First-principles data

Within HSE06-D3(BJ)//r²SCAN+rVV10, the reaction Hf(PMe3)2* + 4 F* → Hf vacancy + HfF4(PMe3)2(g) at a top Hf atom (originally bonded to 6 F; already out on the surface, 6.3 Å from its lattice site) on F-terminated m-HfO2(-111) (18.3 F nm⁻²) (reconstructed surface, 1.31 nm² cell) (remark: not checked against measurements; a state may be metastable; the surface has many rebuilt forms, and lower ones may exist; the surface is metastable, as it has a lower form) is found to have an E_des(etch product) of 3.99 eV.